We ran rev-vdW-DF2 on TaNI_ad → TaI_ad + N_ad on TaN(10-11) (ε phase, N termination) (remark: this method puts whole depositions too far uphill) and found that its ΔEr (each adsorbed species calculated separately) is 0.96 eV.

We ran PBE0-D3(BJ) on r²SCAN+rVV10 geometries on the reaction Sn-O + HF → Sn-F + H-O of one molecule with one Sn-O bond in amorphous SnO2 (at one 2.02 Å bond picked as typical, with the attacked Sn bonded to 6 O, and the leaving O to 3 Sn at angles of 123° and 139° to the bond) (remark: the same calculation in r2SCAN+rVV10 missed its lab check on reaction energies; a learned potential made the glass; other bonds change too; the search is unsure in glasses with a metal; the molecule splits at another bond first; the attacked bond doesn't fully break) and found that its energy change on reaction, starting from the free gas and the gas-free glass (negative when favoured) is -0.03 eV.

When the H-transfer step from adsorbed CH3C(O)CHCHCHCH to the Ru(0001) surface, CH3C(O)CHCHCHCH* → CH3C(O)CHCHCHC* + H* is calculated with RPBE//rev-vdW-DF2 (remark: not checked against measurements), the ΔEr (each adsorbed species calculated separately) is -0.31 eV.

We ran RPBE//rev-vdW-DF2 on the elementary step NH3* + Cl* → NH2* + HCl* on Al/Co-terminated CoAl(110) (remark: not checked against measurements) and found that its ΔEr (each adsorbed species calculated separately) is 1.41 eV.

When the reaction Me-amd* → CH3CNCH3* + CH3N* on Ni/Si-terminated NiSi(111) (Me-amd: N,N'-dimethylacetamidinate) is calculated with optB88-vdW//rev-vdW-DF2 (remark: not checked against measurements), the ΔEr (each adsorbed species calculated separately) is -0.49 eV.

We ran rev-vdW-DF2//r²SCAN+rVV10 on the reaction O-[C3H9Si]* + MoOF4 → O-MoOF3* + [C3H9Si]F at a full inhibitor layer of (dimethylamino)trimethylsilane (bound by SiMe3(NMe2) + H* → SiC3H9* + C2H7N; 2.7 per nm²), less one molecule per cell, on amorphous Al2O3 with 7.2 OH per nm² (1.11 nm² cell) (remark: not checked against measurements; one patch of a glass that a learned potential made; the slab has a lower form) and found that its E(adsorbed products) − E(separated reactants) is -1.48 eV and its reaction energy between isolated reactants and isolated products is -0.84 eV.

We ran optB88-vdW//r²SCAN+rVV10 on the reaction O-H* + AlHMe2 → O-AlMe2* + H2 (AlHMe2 = hydridodimethylaluminium) on methylated a-SiO2 (SiOCH model) with 2.8 Si-CH3 and 1.4 OH per nm² (1.45 nm² cell) (remark: not checked against measurements; one patch of a glass that a learned potential made; the slab may have a lower form) and found that its E(adsorbed products) − E(separated reactants) is -2.09 eV, its reaction energy between isolated reactants and isolated products is -2.01 eV and its reaction energy for desorption of the gaseous product is 0.07 eV.

When the MoCl dissociation step (MoCl(a) → Mo(a) + Cl(a)) on Mo(110) with an existing iodine adlayer of 6.2 atoms/nm² (1.12 nm² cell) is calculated with rev-vdW-DF2 (remark: this method puts whole depositions too far uphill), the ΔEr (each adsorbed species calculated separately) is -0.27 eV.

We ran r²SCAN+rVV10//rev-vdW-DF2 on the reaction MoBr4* + Si* → MoBr3* + SiBr* on Si-terminated tetragonal MoSi2(112) (remark: this method puts whole depositions too far uphill; the surface itself rearranges) and found that its ΔEr (each adsorbed species calculated separately) is -1.52 eV.

When the etch step *IrBr2 + *Br → IrBr3(g) (the Ir is an adatom, and takes Br from the terrace) on (111) surface of iridium carrying 1.0 Br per nm² on the terrace (1.02 nm² cell) is calculated with r²SCAN+rVV10 (remark: not checked against measurements; the open-shell product is less sure), the E_rxn to the isolated products is 5.32 eV and the energy cost of releasing the gaseous product from its lowest adsorbed form found is 5.17 eV.

We ran RPBE//rev-vdW-DF2 on SiN(a) → N(a) + Si(a) on the CoSi2(111) surface terminated by Si (remark: not checked against measurements; the surface itself rearranges) and found that its ΔEr (each adsorbed species calculated separately) is 0.87 eV.

We ran HSE06-D3(BJ)//r²SCAN+rVV10 on the reaction [C2H5O]* + Hf(NMe2)4 → NMe2* + [C2H5O]Hf(NMe2)3 (Hf(NMe2)4 = tetrakis(dimethylamido)hafnium) at a full inhibitor layer of ethanol (bound by EtOH + OH* → C2H5O* + H2O; 4.1 per nm²) on a-TiO2 slab with 4.1 surface OH per nm² (1.46 nm² cell) (remark: not checked against measurements; one patch of a glass that a learned potential made) and found that its reaction energy between isolated reactants and isolated products is -0.10 eV.

When dissociation of adsorbed SiHF2 into SiHF* and F* on Si-terminated NiSi2(111) is calculated with rev-vdW-DF2 (remark: not checked against measurements), the ΔEr (each adsorbed species calculated separately) is 0.11 eV.

When the elementary step cyclo[CH2CH2CH2CH2CH2CH2]* → cyclo[CH2CH2CH2CH2CH2CH]* + H* on the Ni(111) surface is calculated with RPBE//rev-vdW-DF2 (remark: not checked against measurements), the ΔEr (each adsorbed species calculated separately) is 0.69 eV.

We ran RPBE//rev-vdW-DF2 on SiF3CH3* → CH3* + SiF3* on Ni-terminated δ-Ni2Si(100) (b < a < c) (remark: not checked against measurements) and found that its ΔEr (each adsorbed species calculated separately) is 0.09 eV.

When the surface reaction WCl6* + Zn* ⟶ WCl5* + ZnCl* on the W(110) slab is calculated with rev-vdW-DF2 (remark: this method puts whole depositions too far uphill), the ΔEr (each adsorbed species calculated separately) is -3.44 eV.

We ran rev-vdW-DF2 on the cyclo[CH(SiH)CHCHCHCH](a) → Cp(a) + SiH(a) step on a Mo3Si(110) slab with Si termination (remark: not checked against measurements) and found that its ΔEr (each adsorbed species calculated separately) is -0.21 eV.

We ran HSE06-D3(BJ)//r²SCAN+rVV10 on the reaction Zn (adatom) + Al (top layer) → Zn (top layer) + Al (adatom) (an adatom's exchange into the top layer) on clean (110)-oriented AlAs surface (1.36 nm² cell) (remark: not checked against measurements) and found that its energy change of the reaction is 0.86 eV and its best-site reaction energy to the product, among the sites sampled is 0.11 eV.

When the reaction Si-N + HF → Si-F + H-N of one molecule with one Si-N bond in amorphous Si2N2O (at one 1.75 Å bond picked for a low transition state, with the attacked Si bonded to 4 N, and the leaving N to 3 Si at angles of 115° and 154° to the bond) is calculated with rev-vdW-DF2 on r²SCAN+rVV10 geometries (remark: the same calculation in r2SCAN+rVV10 missed its lab check on reaction energies; a learned potential made the glass; the attacked bond doesn't fully break), the energy change on reaction, starting from the free gas and the gas-free glass (negative when favoured) is -0.09 eV.

We ran RPBE//rev-vdW-DF2 on the reaction cyclo[C(CF3)CHC(CF3)OSiHO]* → SiHOC(CF3)(CHC(CF3)(O))* on Rh(111) (remark: not checked against measurements) and found that its ΔEr (each adsorbed species calculated separately) is 0.48 eV.

When the reaction O-H* + Hf(NMe2)4 → O-Hf(NMe2)3* + HNMe2 (with further changes of bonds; Hf(NMe2)4 = tetrakis(dimethylamido)hafnium) on amorphous WO3 with 4.1 OH/nm² (model of the native oxide on W) (1.46 nm² cell) is calculated with r²SCAN+rVV10 (remark: not checked against measurements; includes a surface proton's move; one patch of a glass that a learned potential made; other bonds change too), the reaction energy between isolated reactants and isolated products is -3.49 eV.

We ran RPBE//r²SCAN+rVV10 on the ligand transfer Cl* + H(Me2amd) → Me2amd* + HCl (Me2amd = N,N'-dimethylacetamidinate), which hands Me2amd to a top Cu atom (originally bonded to 4 Cl) on (001) surface of CuCl2 (1.67 nm² cell) (remark: not checked against measurements; a lower magnetic state may exist; a surface atom is also pulled from its site; its electronic state is in doubt; the product has a lower form) and found that its ΔE (separated reactants → separated products) is 1.09 eV and its desorption energy of the gaseous reaction product is -0.28 eV.

We ran PBE0-D3(BJ) on r²SCAN+rVV10 geometries on the reaction Si-CH3 + NH3 → Si-NH2 + CH4 of one molecule with one Si-CH3 bond in hydrogenated amorphous silicon carbide (SiC:H) with 42% H (modelled as Si40C44H60) (lowest found in a search over such bonds) (remark: the same calculation in r2SCAN+rVV10 missed its lab check on reaction energies; the glass is a bond-switching model) and found that its net reaction energy (zero at infinitely separated molecule and glass, byproduct evolved as free gas, exothermic negative) is -0.75 eV.

When the reaction N-H* + SiMe3(NMe2) → N-SiMe3* + HNMe2 (SiMe3(NMe2) = (dimethylamino)trimethylsilane) on β-Si3N4(0001) with 6.0 Si-H and 6.0 NH per nm² (1.50 nm² cell) is calculated with HSE06-D3(BJ)//r²SCAN+rVV10 (remark: not checked against measurements), the E(adsorbed products) − E(separated reactants) is -0.31 eV, the reaction energy between isolated reactants and isolated products is 0.07 eV and the reaction energy for desorption of the gaseous product is 0.38 eV.